{"compound": "the gas-phase dissociative ionization e⁻ + InMe2(OCH2CF3) → InMe2 + OCH2CF3⁺ (rearranged) + 2 e⁻", "method": "ωB97M-V//ωB97X-D3(BJ)", "remark": "not checked against measurements", "minimum energy thermochemically required for the reaction at 0 K [eV]": 11.51}
{"compound": "adsorbed tantalum cluster of 5 atoms on clean α-Al2O3(0001)", "system": "before reaction with the surface", "method": "DFT (PBEsol)", "remark": "the same calculation in r2SCAN+rVV10 missed its lab check; the flat form isn't level", "energy of the heaped or upright form less the flat-lying form [eV]": -0.27}
{"compound": "initially bare Si(100), with buckled dimers (p(2×2)), after adsorbing 3.4 Br per nm²", "system": "1.18 nm² cell", "method": "r2SCAN+rVV10", "remark": "from a provisional projection", "ICOHP_avg,before of retained Si–Si back bonds for surface Si that ends up bonded to 1 added Br [eV]": -5.59, "ICOHP_avg,after of retained Si–Si back bonds for surface Si coordinated by 1 added Br [eV]": -5.26}
{"compound": "clean Cu(111)", "system": "reaction RuO4 → RuO3* + O* at a full inhibitor layer of aniline (bound by aniline → C6H6N* + ½ H2; 5.4 per nm²), less one molecule per cell,, 1.48 nm² of surface per supercell", "method": "rev-vdW-DF2//r2SCAN+rVV10", "remark": "not checked against measurements; from a constrained structure, not a true saddle; the top may be a constrained point on the way into the layer", "transition-state energy relative to the separated reactants [eV]": 0.56, "increase in TS energy caused by the inhibitor, relative to the uninhibited surface, each at its best site [eV]": 2.35}
{"compound": "gas-phase reaction Si(OH)(OtBu)3 + H2O → Si(OH)2(OtBu)2 + tBuOH", "method": "PBE0-D3(BJ)", "absolute value of the TS imaginary frequency [cm⁻¹]": 567, "length of the O-H bond being cleaved at the first-order saddle point [angstrom]": 1.345, "length of the Si-O bond being cleaved at the first-order saddle point [angstrom]": 1.819, "RTS(O-H) for bond formation [angstrom]": 1.085, "RTS(Si-O) for bond formation [angstrom]": 1.939}
{"compound": "loss of one Cl atom from adsorbed AlBrCl to the Al/Sc-terminated Al3Sc(111) surface, leaving AlBr* and Cl*", "method": "harmonic transition-state theory on rev-vdW-DF2", "remark": "this method missed its lab check on barriers", "log10 of the rate constant of the forward reaction in s⁻¹ at 200 °C": 10.4, "log10 of the rate constant of the forward reaction in s⁻¹ at 300 °C": 10.8, "log10 of the rate constant of the forward reaction in s⁻¹ at 400 °C": 11.1, "log10 of the reverse rate constant in s⁻¹ at 300 °C, per site at unit coverages": 10.3}
{"compound": "reaction in which HO2⁻ in water oxidizes the silicon–silicon bond of the Si model cluster SiH2(OH)-SiH2OH", "system": "extra explicit H2O: 3, etchant: 1 mol/L, reaction type: multistep oxidation", "method": "ωB97M-V/SMD//B3LYP-D4", "remark": "this method missed its lab check", "reactant-complex free energy at 25 °C, referenced to the free reactants [kJ/mol]": -15.8, "first transition-state free energy referenced to the reactants at infinite separation (silicon–oxygen bond formation, 25 °C) [kJ/mol]": 6.2, "Gibbs energy of the addition intermediate at 25 °C measured from the isolated reactants [kJ/mol]": -10.5, "second transition-state free energy at 25 °C for silicon–oxygen bond formation with hydrogen transfer and cleavage of the Si–Si and O–O bonds, referenced to infinitely separated reactants [kJ/mol]": 16.5, "Gibbs free energy of the product complex relative to the separated reactants at 25 °C [kJ/mol]": -591.5}
{"compound": "half-Heusler MgNiSb", "space_group": "F-43m", "method": "RPBE + Boltzmann transport with electron-phonon scattering", "remark": "the same calculation in r2SCAN missed its lab check", "phonon-limited electrical resistivity at 295 K [micro-ohm cm]": 9.83, "EMFP at 295 K (ρλ product / phonon-limited resistivity) [nm]": 11.0}
{"compound": "gas-phase reaction Ru(chd)(CO)2 + Si(NH2)(OSiH3)3 → RuH(NHSi(OSiH3)3)(chd)(CO)2", "system": "second reactant: a molecular model of an amino group on oxide; surface modeled: silicon oxynitride; chd: 1,3-cyclohexadiene", "method": "PBE0-D3(BJ)//ωB97X-D3(BJ)", "remark": "not checked against measurements; the pair has a much lower bound form, so the molecule may stay on the site instead; a species has a lower, rearranged form; the path may end in a higher isomer of the product", "298 K reaction enthalpy [kJ/mol]": 2.3}
{"compound": "In-Ga-Zn oxide (amorphous, 2:1:2 metal atomic ratio)", "system": "O atom (bonded to 2 In, 1 Ga and 1 Zn; 2.75 Å from the defect) at an O vacancy (charge 0; the missing O was bonded to 1 In and 2 Ga; nearest metals Ga at 1.6 Å, Ga at 1.6 Å, In at 2.7 Å, Ga at 3.2 Å and Zn at 3.3 Å)", "method": "LAK on r2SCAN geometries", "remark": "such values missed their lab check; a learned potential made the glass", "¹⁷O quadrupole coupling constant (C_Q) [MHz]": -1.81}
{"compound": "amorphous In-Ga-Zn oxide (In:Ga:Zn = 1:1:4)", "system": "O atom (of a hydroxyl; neighbours Zn at 2.06 Å (which has 3 O), In at 2.27 Å (6 O), In at 2.34 Å (6 O); H at 0.968 Å; 0.97 Å from the defect) at interstitial H (charge -1; as a hydroxyl; nearest metals Zn at 2.3 Å, In at 2.6 Å, Ga at 2.7 Å, In at 2.8 Å and Ga at 2.8 Å)", "method": "LAK on r2SCAN geometries", "remark": "such values missed their lab check; a learned potential made the glass; it may ionize in a larger cell; metals trap two of the electrons, and in HSE06 such forms are almost never as stable as charge +1", "¹⁷O quadrupole coupling constant (C_Q) [MHz]": -6.74, "EFG asymmetry parameter η": 0.54}
{"compound": "unsupported 6-cation-layer ZrO2 (110) slab cleaved from the tetragonal P42/nmc phase", "system": "2 adsorbed H2O per face per 26 Å² surface unit cell, indices based on a 3.6 × 3.6 × 5.2 Å unit cell", "method": "one-shot HSE06 on r2SCAN+rVV10 orbitals and geometries", "remark": "not checked against measurements; sensitive to the arrangement of H", "ΔIP vs. bare film (bulk VBM reference, mean of both surfaces) [eV]": -2.01}
{"compound": "monoclinic (P21/c) ZrO2 with Y on 6.25% of the cation sites, compensating vacancies on 1.56% of the O sites and uncompensated vacancies on 1.56% of the O sites", "system": "stress-free, one quasi-random Zr30Y2O62 cell", "method": "HSE06 on r2SCAN+rVV10 geometries", "remark": "not checked against measurements", "energy referenced to the polar Pca21 structure [meV per formula unit]": -50.4}
{"compound": "elementary step *SiH3 → *SiH2 + *H on the Ni/Si-terminated (010) facet of NiSi in the cell setting with b < a < c", "method": "r2SCAN+rVV10//rev-vdW-DF2", "remark": "not checked against measurements; a pose with a barely broken bond is lower", "energy change of the surface reaction, each species adsorbed on its own [eV]": -0.95}
{"compound": "gas-phase dissociative electron attachment e⁻ + EtOH → CH3CHOH⁻ + H", "system": "parent molecule: ethanol", "method": "ωB97M-V//ωB97X-D3(BJ)", "remark": "not checked against measurements", "minimum energy thermochemically required for the reaction at 0 K [eV]": 4.27}
{"compound": "amorphous SiO2 surface with an OH density of 4.1 nm⁻²", "system": "reaction O-H* + MoCl5 → O-MoCl4* + HCl at a full inhibitor layer of trimethoxy(propyl)silane (bound by Si(nPr)(OMe)3 + H* → SiC5H13O2* + CH4O; 2.8 per nm²), less one molecule per cell,, 1.45 nm² of surface per supercell", "method": "optB88-vdW//r2SCAN+rVV10", "remark": "not checked against measurements; one patch of a glass that a learned potential made; the slab has a lower form", "transition-state energy relative to the separated reactants [eV]": -0.31, "activation energy from the adsorbed state [eV]": 1.04, "increase in TS energy caused by the inhibitor, relative to the uninhibited surface, each at its best site [eV]": 0.31, "ΔE_rxn (separated reactants → adsorbed products) [eV]": -0.51, "ΔE_rxn (separated reactants → separated products) [eV]": -0.16}
{"compound": "t-phase (P42/nmc) ZrO2 with Y and Ti dopants on 12.5% and 6.25% of the cation sites and compensating vacancies on 3.12% of the O sublattice", "system": "zero stress, one Zr26Y4Ti2O62 special quasirandom structure (SQS)", "method": "HSE06 hybrid DFT", "remark": "the same calculation in r2SCAN+rVV10 missed its lab check; the tetragonal cell is distorted, and is tetragonal only on average; the cell is held, and may deform if free", "one third of the trace of the static dielectric tensor at fixed strain": 35.0, "smallest principal static relative permittivity, strain-clamped": 26.6, "intermediate principal component of the static permittivity tensor (clamped)": 37.0, "largest eigenvalue of the static dielectric tensor at fixed strain": 41.3}
{"compound": "p(2×1)-O/Mo(110) (0.5 ML, threefold hollow)", "system": "N atom (bonded to 3 C, and to Mo of the surface) of intact adsorbed NMe3, adsorbate coverage of 0.89 per nm²", "method": "r2SCAN on r2SCAN+rVV10 geometries", "ground-state Bader charge of N [e]": -1.10, "final-state partial charge on N from Bader analysis, including the charge of the core hole [e]": -1.12, "Bader electron gain ΔN of the adsorbate in response to core ionization (overestimates the transferred charge)": 0.30}
{"compound": "β-Si3N4(0001) with 6.0 × 10¹⁴ OH/cm² and 6.0 × 10¹⁴ NH/cm²", "system": "etch step (*N)2SiF2 + H2O(g) → (*N)SiF2(OH) + *NH (H2O breaking the Si-N back bond; once the site has reacted with 1 HF; the site also has a dative bond to *NH2), simulation box with 1.50 nm² in-plane area", "method": "transition-state theory on HSE06-D3(BJ)//r2SCAN+rVV10", "remark": "r2SCAN+rVV10 missed its lab check on barriers; the surface is metastable, as it has a lower form", "log base 10 of the number of barrier crossings per second per open site from the gas at 250 °C and 1 Torr": -2.0, "log base 10 of the number of barrier crossings per second per open site from the gas at 600 °C and 1 Torr": -0.6, "log10 of the forward rate constant (s⁻¹) at 25 °C, starting from the adsorbed reactant": -5.6, "log10 of the forward rate constant (s⁻¹) at 250 °C, starting from the adsorbed reactant": 1.9, "log10 of the forward rate constant (s⁻¹) at 600 °C, starting from the adsorbed reactant": 5.9}
{"compound": "gas-phase reaction Mn(EtCp)2 + HF → Mn(EtCp)F + EtCpH", "method": "transition-state theory on ωB97M-V//PBE0-D3(BJ)", "remark": "not checked against measurements; a ground state's spin is unsure; the products need a change of spin; the barrier from the reactants' complex may be much higher", "log10 k_eff (s⁻¹) per molecule at 100 Pa co-reactant pressure and 200 °C": -9.8, "log10 k_eff (s⁻¹) per molecule at 100 Pa co-reactant pressure and 300 °C": -7.5, "log10 k_eff (s⁻¹) per molecule at 100 Pa co-reactant pressure and 400 °C": -5.9}
{"compound": "NiSi2", "space_group": "Fm-3m", "system": "Ni_{i} defect", "method": "PBEsol + dilute-defect thermodynamics", "remark": "not checked against measurements; the real crystal may never be dilute in its defects", "effective defect formation energy in the stoichiometric compound at low temperature [eV]": 2.24}
{"compound": "TaN", "space_group": "P-6m2", "system": "free-standing [10-10] nanowire (d = 1.23 nm), 56-atom Ta28N28 repeat unit, axial transport at 300 K", "method": "PBEsol on rescaled r2SCAN geometries", "remark": "not checked against measurements; the k-mesh may miscount a channel", "G_ball [G₀]": 2.78, "ballistic Landauer conductance per cross-sectional area G/A [×10¹⁵ S/m²]": 0.183, "Sharvin conductance per unit area relative to the bulk value": 3.96, "electrical conductivity normalized to the bulk value for the same constant relaxation time": 1.14, "percentage of ballistic conductance carried by majority-spin electrons [%]": 60}
{"compound": "reduced-density amorphous InGaZnO4 (ρ = 4.75 g cm⁻³)", "system": "nearest metal to an H on metal at an O vacancy holding one H (charge -1; with two electrons trapped on metals)", "method": "HSE06 ΔSCF on r2SCAN geometries", "remark": "not checked against measurements; a learned potential made the glass; without the cell's charged background, about 0.2 eV higher per unit of positive charge; most sites may ionize in a larger cell; some sites include a lasting rearrangement of the glass; most sites are probably less stable than at charge +1", "Ga 2p BE shift vs. the defect-free film's Ga mean (average of 16 Ga sites) [eV]": -0.15, "lowest Ga 2p binding energy shift among 16 Ga sites with respect to the Ga average in the defect-free film [eV]": -0.64, "XPS binding-energy shift of Ga 2p from the gallium average in the defect-free film (highest value among 16 sites where the probed atom is Ga) [eV]": 0.65}
{"compound": "aqueous conversion of [Ru(C10H12N2O8)(H2O)]⁻ (octahedral, doublet, ligand bound by 2 amine N and 3 carboxyl O) to [Ru(C10H12N2O8)]⁻ (octahedral, doublet, ligand bound by 2 amine N and 4 carboxyl O)", "system": "balanced by liquid water; ligand, in any protonation state: ethylenediaminetetraacetate", "method": "ωB97M-V/SMD//B3LYP-D4 with 12 explicit outer waters and a learned potential's vibrations", "remark": "not checked against measurements; unsure by about 10 kJ/mol; a structure keeps a stray imaginary mode", "standard-state Gibbs free energy change (25 °C) [kJ/mol]": 9.0}
{"compound": "reaction Al(CH3CH(CH3)O)(CH3)* → Al(CH3CH(CH3)O)* + CH3* on Al-terminated γ-TiAl(110)", "method": "RPBE//rev-vdW-DF2", "forward activation barrier from the adsorbed reactant [eV]": 0.82}
{"compound": "reaction Ru(CH2CHCH2)(CH2CHCH)(cod)* → Ru(CH2CHCH2)(cod)* + CH2CHCH* on Ru(0001)", "system": "cod: 1,5-cyclooctadiene", "method": "optB88-vdW//rev-vdW-DF2", "remark": "this method puts whole depositions too far uphill", "energy change of the surface reaction, each species adsorbed on its own [eV]": -0.05}
{"compound": "non-crystalline Ga-Zn oxide of metal composition Ga:Zn = 5:1", "system": "O atom (bonded to 2 Ga and 1 Zn; 3.50 Å from the defect) at interstitial H (charge +1; as a hydroxyl; nearest metals Ga at 2.5 Å, Zn at 2.6 Å, Ga at 2.8 Å, Ga at 3.4 Å and Zn at 3.5 Å)", "method": "r2SCAN meta-GGA", "remark": "not checked against measurements; a learned potential made the glass; includes a lasting rearrangement of the glass; without the cell's charged background, about 0.2 eV higher per unit of positive charge; with the core hole its sign may differ", "initial-state oxygen 1s core-electron binding energy minus its mean value in the film without defects [eV]": -0.26, "O 1s BE shift (initial state only, same atom, defective minus pristine) [eV]": 0.01}
{"compound": "Ge (Fd-3m) doped with 1.85 at.% substitutional Sb (8.1×10²⁰ cm⁻³)", "system": "periodic charge-neutral doping, pristine r2SCAN lattice constants, SOC not included, using the L-valley conduction band edge", "method": "TASK on r2SCAN geometries", "remark": "not checked against measurements", "CBM-referenced Gamma-valley energy of the dopant-free host [eV]": -0.077, "Gamma-valley energy shift with respect to the CB edge due to doping [eV]": 0.029, "energy above the CBM of the electron valley 0.81 of the way from the zone center to X, without doping [eV]": 0.439, "doping-induced shift of the conduction band valley at 0.81 of the way from Γ to X relative to the band edge [eV]": -0.027}
{"compound": "HCOOH on hydroxylated anatase TiO2(001) with 4.7 terminal OH per nm²", "system": "associative (non-dissociative) adsorption at 0.78 nm⁻²", "method": "r2SCAN+rVV10", "remark": "not checked against measurements; the real surface's reconstruction is left out", "energy of adsorption, negative when adsorption is favorable [eV]": -0.89}
{"compound": "reaction SiOCH(CH2N(CH3)2)(CH3)* → dmap* + Si* on Ni-terminated δ-Ni2Si(100) (axes b < a < c)", "system": "dmap: 1-dimethylamino-2-propoxide", "method": "rev-vdW-DF2", "remark": "the saddle has no imaginary mode on a rigid slab", "transition-state O–Si bond length for the bond being broken [angstrom]": 2.08, "net adsorbate charge at the transition state from Bader analysis [e]": -0.18, "E_ZPE(TS) − E_ZPE(IS) [eV]": -0.03}
{"compound": "gas-phase reaction WF5I → WF5 + I", "method": "a collision-limit estimate on PBE0-D3(BJ)", "remark": "not checked against measurements", "upper limit of log10 k∞ (k∞ in s⁻¹) at 200 °C": -1.2, "upper limit of log10 k∞ (k∞ in s⁻¹) at 300 °C": 2.0, "upper limit of log10 k∞ (k∞ in s⁻¹) at 400 °C": 4.3}
{"compound": "gaseous ZrCl2(OiPr)⁺", "system": "singlet, cation of: dichloro(isopropoxo)zirconium", "method": "ωB97X-D3(BJ)", "Hirshfeld charge on Zr [e]": 1.08, "Hirshfeld net atomic charge on each chlorine [e]": -0.08, "Hirshfeld charge on the isopropoxide ligand [e]": 0.08}